formula & space group & case & functional & remark & ¹¹⁵In HFC tensor principal value closest to zero [MHz] & A(¹¹⁵In) principal value (second largest in magnitude) [MHz] & principal ¹¹⁵In hyperfine coupling constant of largest magnitude [MHz] \\
\hline
bixbyite In2O3 & Ia-3 & interstitial F, charge 0, spin 1/2, about C1 symmetry, nucleus: In with 6 O at 2.10 to 2.23 Å, 2.11 Å from the atom with the most spin & HSE06 hybrid DFT & the isotropic part lacks core polarization & -114 & -116 & -119 \\